Simulation summary

| formula | system | theory | remark | ΔEB(Ga 1s, initial state) with respect to the pristine-film Ga average [eV] | initial-state Ga 1s core-level binding energy shift relative to the same atom in the defect-free structure [eV] |
|---|---|---|---|---|---|
| reduced-density amorphous InGaZnO₄ (ρ = 5.24 g cm⁻³) | Ga atom (bonded to 4 O; 3.97 Å from the defect) at an O vacancy holding two H (charge 0; as two H on metals; the missing O was bonded to 2 In and 2 Zn; nearest metals Zn at 2.1 Å, In at 2.2 Å, Zn at 2.6 Å, In at 3.2 Å and Ga at 3.4 Å) | DFT-r2SCAN | not checked against measurements; a learned potential made the glass; includes a lasting rearrangement of the glass; with the core hole its sign may differ | 0.38 | 0.28 |